Computed values

## Ni3Co2Fe5 (space group P2/m, #10)
DFT-LDA results
formation energy from the elements: 0.00 eV per atom

## CrNbC (space group P2/m)
DFT (PBE) results
remark: doubtful: it includes the strain energy of another functional's geometry
formation energy from the elements: -0.28 eV per atom

## HgMgI4 (space group P-4m2, #115), -0.75% (001) biaxial strain
GW (G0W0 from LDA) results
calculated smallest valence-to-conduction band gap at the same k-point: 2.927 eV

## W4Se5Te3 (space group P3m1), -3.6% biaxial strain in the (0001) plane
PBE0@PBE results
calculated smallest valence-to-conduction band gap at the same k-point: 2.076 eV

## Ga4Te2SeS (space group P3m1), -1.2% biaxial strain in the (0001) plane
GW (G0W0 from PBE) results
calculated band gap: 0.91 eV

## Ni4PtSi10 (space group Immm, #71)
DFT (PBEsol) results
remark: doubtful: it includes the strain energy of another functional's geometry
formation energy from the elements: -0.44 eV per atom

## VPt2Se6 (space group C2/m), -1.5% biaxial strain in the (001) plane
PBE+D3(BJ) results
net magnetic moment μ: 0.15 Bohr magnetons per atom

## Ga2InScO6 (space group R3, #146), +1.5% (0001) biaxial strain
DFT (PBEsol) results
strain energy Es: 5.553 meV atom⁻¹
half-trace of the in-plane stress tensor (compression negative): 5.649 GPa

## AlGaNAs (space group R3m, #160)
DFT (PBE) results
average volume per atom: 17.1 Å³ per atom

## ZrMg4N4 (space group P-43m, #215)
PET-MAD-S 1.6 (machine-learned potential) results
formation energy from the elements: -0.95 eV per atom

## GaAlIn2N4 (space group Cm, #8)
HSE06@PBE results
calculated smallest valence-to-conduction band gap at the same k-point: 1.891 eV

## Ti6TaHfSi8 (space group Pmm2, #25)
DFT (PBE) results
electronic DOS in a window of about ±0.4 eV centered on the Fermi energy: 0.602 states/eV per atom

## AuGaO2 (space group P4mm)
vdW-DF-C09 results
average volume per atom: 13.6 Å³ per atom

## ScAl3O6 (space group R3)
DFT (PBE) results
remark: doubtful: it includes the strain energy of another functional's geometry
formation energy from the elements: -3.05 eV per atom

## cuprous oxide (Cu2O) (space group Pn-3m, #224)
PET-OMAD-S (machine-learned potential) results
remark: without LO-TO splitting
highest optical phonon frequency at Γ: 652 cm⁻¹
measured: highest zone-centre phonon 79 meV (Γ4- (Γ15-) mode)

## GeSi7 (space group Pm, #6), uniaxial [001] strain of -2.4%
GFN1-xTB (tight binding) results
remark: without LO-TO splitting
highest optical phonon frequency at Γ: 456 cm⁻¹